First-principles data

crystal & symmetry & case & functional & remark & surface energy [J/m^2] & measured \\
\hline
orthorhombic perovskite SrHfO₃ & Pnma & (001) surface, 11.5 Å thick film & SevenNet-l3i5 (machine-learned potential) & - & 1.2 & - \\
orthorhombic Cd₂Zn₃Se₄Te & Imm2 & (100) surface, 4.2 Å thick film & PBE & - & 0.2 & - \\
orthorhombic In₂AlP₃ & Imm2 & (010) surface, 18.2 Å thick film & PBE+D3(BJ) & doubtful: it includes the strain energy of another functional's geometry & 0.9 & - \\
tetragonal NbP & I4₁md & (110) surface, 3.5 Å thick film & MACE-MPA-0 (machine-learned potential) & - & 1.8 & - \\
trigonal Ag₂F & P-3m1 & (10-10) surface, 5.0 Å thick film & LDA & - & 0.8 & - \\
stishovite (SiO₂) & P4₂/mnm & (001) surface, 4.0 Å thick film & SevenNet-l3i5 (machine-learned potential) & - & 2.8 & SiO2 (amorphous): mean surface energy 0.27 J/m² (surface enthalpy) \\
rhombohedral Al₂PAs & R3m & (11-20) surface, 17.7 Å thick film & SevenNet-l3i5 (machine-learned potential) & - & 0.8 & - \\
monoclinic AgAl₅ & P2/m & (001) surface, 13.9 Å thick film & LDA & - & 1.0 & - \\
orthorhombic HfTiNbN₃ & Imm2 & (010) surface, 4.4 Å thick film & PBE & doubtful: it includes the strain energy of another functional's geometry & 1.3 & - \\
zinc-blende InSb & F-43m & (110) surface, 11.7 Å thick film & PBEsol & doubtful: it includes the strain energy of another functional's geometry & 0.4 & - \\
orthorhombic CrSb₂ & Pnnm & (001) surface, 7.8 Å thick film & MACE-MPA-0 (machine-learned potential) & not the ground state & 0.7 & - \\
tetragonal Ta₂Si & I4/mcm & (101) surface, 9.7 Å thick film & PBEsol & - & 2.9 & - \\